At the r²SCAN+SOC level, ScHf5N6 (space group C2/m) shows a DOS within ~0.4 eV of EF of 0.287 states/eV per atom.